We ran DFT-HSE06 on the nitrogen-sodium pair (N_O–Na_Mg) in MgO (magnesia) [Fm-3m, #225] (charge +1, spin 1/2, about Cs symmetry, nucleus: Mg with 5 O at 1.93 to 2.15 Å and 1 N at 1.97 Å, 1.97 Å from the atom with the most spin) (remark: this charge is never the stable one; the isotropic part lacks core polarization) and found that its smallest-magnitude principal value of the ²⁵Mg hyperfine tensor is 1.81 MHz, its ²⁵Mg A-tensor eigenvalue ranked second by absolute value is 2.68 MHz and its largest-magnitude ²⁵Mg A-tensor eigenvalue is 2.75 MHz.